C10H15N3OS (P-1) was studied in r2SCAN+rVV10, where its K/G equals 1.81, its longitudinal acoustic velocity equals 3.98 km s⁻¹, its transverse wave speed c<sub>T</sub> equals 2.25 km s⁻¹, its average sound velocity equals 2.50 km s⁻¹, its characteristic Debye temperature Θ equals 356 K and its κ<sub>min</sub> equals 1.1 W m⁻¹ K⁻¹.
Within DFT-r2SCAN, tetragonal Y<sub>5</sub>GeS<sub>4</sub> (#87) is found to have a free-carrier plasma frequency of 4.86 eV, a Fermi velocity v<sub>F</sub> (rms) of 7.62 ×10⁵ m/s, a ρ<sub>0</sub> × λ of 16.6 ×10⁻¹⁶ Ω m², a lowest Drude plasma frequency of 4.64 eV, a ħω_p (max) of 5.28 eV and a figure of merit ρλ along the optimal transport axis of 14.2 ×10⁻¹⁶ Ω m².
monoclinic Y<sub>2</sub>RuSnSi (#12) was studied in DFT-r2SCAN, where its N_4d(E<sub>F</sub>) of Y in states/(eV·Y atom) equals 0.70, its N_4d(E<sub>F</sub>) of Ru in states/(eV·Ru atom) equals 0.50, its N_5s(E<sub>F</sub>) of Sn in states/(eV·Sn atom) equals 0.018, its N_5p(E<sub>F</sub>) of Sn in states/(eV·Sn atom) equals 0.25 and its N_3p(E<sub>F</sub>) of Si in states/(eV·Si atom) equals 0.22.
Within DFT-r2SCAN, monoclinic La<sub>3</sub>RhGa (#12) is found to have a free-carrier plasma frequency of 2.57 eV, a Fermi velocity v<sub>F</sub> (rms) of 3.13 ×10⁵ m/s, a ρ<sub>0</sub> × λ of 24.9 ×10⁻¹⁶ Ω m², a lowest Drude plasma frequency of 2.43 eV, a ħω_p (max) of 2.81 eV and a figure of merit ρλ along the optimal transport axis of 21.5 ×10⁻¹⁶ Ω m².
Within DFT-HSE06, monoclinic C<sub>6</sub>H<sub>10</sub>O<sub>5</sub> (#4) is found to have a calculated E<sub>g</sub>^dir of 6.50 eV and a calculated energy gap including spin-orbit interaction of 6.42 eV.
Within r2SCAN+rVV10, orthorhombic Ho<sub>5</sub>Bi<sub>3</sub> (#62) is found to have a DOS(E<sub>F</sub>) of 0.66 per eV per atom.
hexagonal BaFe<sub>2</sub>H<sub>6</sub> (#191) was studied in DFT-r2SCAN, where its worst-axis ρ<sub>0λ</sub> equals 493 ×10⁻¹⁶ Ω m².
Within DFT-r2SCAN, orthorhombic YRhPt (#74) is found to have a CIE 1976 lightness of 83, a CIELAB a* (+ red, − green) of -1, a CIELAB yellow-blue coordinate b* of 0.00 and a C* of 1.
Within DFT-r2SCAN, La5Zn4Ga (P4/mmm) is found to have a mean-field critical temperature of 30 K and a spin wave (SW) bandwidth W<sub>SW</sub> of 138 meV.
Within DFT-r2SCAN, tetragonal Pd<sub>2</sub>RhO<sub>6</sub> (#136) is found to have a mean combined spin moment of each Rh atom and the polarization it induces of 1.62 Bohr magnetons.
PSe (P21/c) was studied in DFT-HSE06, where its calculated E<sub>g</sub>^dir equals 2.97 eV and its calculated energy gap including spin-orbit interaction equals 2.88 eV.
monoclinic Ca<sub>4</sub>PdSn (#15) was studied in DFT-r2SCAN, where its worst-axis ρ<sub>0λ</sub> equals 50.2 ×10⁻¹⁶ Ω m² and its spin polarization of the current equals 22 %.
monoclinic CsTlBeBr<sub>4</sub> (#11) was studied in r2SCAN+rVV10, where its average QTAIM atomic volume of Cs equals 38.4 Å^3, its average QTAIM atomic volume of Tl equals 30.5 Å^3, its average QTAIM atomic volume of Be equals 2.1 Å^3 and its average QTAIM atomic volume of Br equals 38.1 Å^3.
Within DFT-r2SCAN, tetragonal BaAg<sub>4</sub>In<sub>2</sub> (#140) is found to have a modulus of elasticity in shear of 19.6 GPa, a Young's modulus of 53.1 GPa, a Poisson ratio of 0.36, a crystallographic density D<sub>x</sub> of 8.00 g/cm³, a K of 62.1 GPa and a universal anisotropy of 1.3.
monoclinic MnGa<sub>2</sub>Br<sub>8</sub> (#12) was studied in r2SCAN+U+rVV10, where its electric field gradient V<sub>zz</sub> at Mn equals 1.63 ×10²¹ V/m², its Mn quadrupolar asymmetry parameter η<sub>Q</sub> equals 0.41, its absolute value of the nuclear quadrupole coupling constant of manganese equals 13.0 MHz, its highest Mn NQR frequency equals 3.79 MHz, its electric field gradient V<sub>zz</sub> at Ga equals -3.94 ×10²¹ V/m² and its Ga quadrupolar asymmetry parameter η<sub>Q</sub> equals 0.62.
Within r2SCAN+U, SrZnCoF6 (P-31c) is found to have an electron effective mass m* of 32.00 m₀.
monoclinic Ca<sub>6</sub>Se<sub>5</sub> (#12) was studied in r2SCAN+rVV10, where its average QTAIM charge of Ca equals 1.43 e and its average QTAIM charge of Se equals -1.54 e.
tetragonal Ba<sub>2</sub>CdTe<sub>2</sub>F<sub>2</sub> (#115) was studied in r2SCAN+rVV10, where its electric field gradient V<sub>zz</sub> at Te equals -26.7 ×10²¹ V/m² and its Te quadrupolar asymmetry parameter η<sub>Q</sub> equals 0.57.
Within DFT-r2SCAN, monoclinic Ti<sub>3</sub>IrGa<sub>2</sub> (#15) is found to have a minimum titanium–iridium bond distance d<sub>min</sub> of 2.63 Å and a minimum titanium–gallium bond distance d<sub>min</sub> of 2.66 Å.
monoclinic Ti<sub>5</sub>NbN<sub>6</sub> (#12) was studied in DFT-r2SCAN, where its reflectivity (450 nm) equals 46 %, its reflectivity (550 nm) equals 80 %, its reflectivity (633 nm) equals 88 % and its reflectivity (650 nm) equals 89 %.
cubic Ni<sub>2</sub>Zn<sub>3</sub>Ge (#227) was studied in DFT-r2SCAN (remark: metallic, and in good metals electrons carry most of the heat), where its electronic heat conductivity λ<sub>e</sub> at 300 K by the Wiedemann–Franz–Lorenz law equals 43 W m⁻¹ K⁻¹, its K/G equals 2.62, its longitudinal acoustic velocity equals 5.07 km s⁻¹, its transverse wave speed c<sub>T</sub> equals 2.55 km s⁻¹, its average sound velocity equals 2.86 km s⁻¹, its characteristic Debye temperature Θ equals 362 K and its κ<sub>min</sub> equals 1.0 W m⁻¹ K⁻¹.
Within r2SCAN+rVV10, Rb3CeBi2S6 (C2/m, #12) is found to have a Ce local moment of 1.00 Bohr magnetons.
Within DFT-r2SCAN, tetragonal ordered Cu<sub>3</sub>Ta<sub>0.6</sub>Nb<sub>0.4</sub>S<sub>4</sub> (#111) is found to have a number of electrons in occupied 3d states per Cu atom of 9.7, a centroid of the occupied Cu 3d PDOS (E<sub>VBM</sub> = 0) of -2.08 eV, a number of electrons in occupied 5d states per Ta atom of 4.0, a number of electrons in occupied 4d states per Nb atom of 4.2, a number of electrons in occupied 3p states per S atom of 4.6 and a centroid of the occupied S 3p PDOS (E<sub>VBM</sub> = 0) of -3.54 eV.
orthorhombic Fe<sub>2</sub>RhPd<sub>5</sub> (#55) was studied in DFT-r2SCAN, where its worst-axis ρ<sub>0λ</sub> equals 12.9 ×10⁻¹⁶ Ω m² and its spin polarization of the current equals 54 %.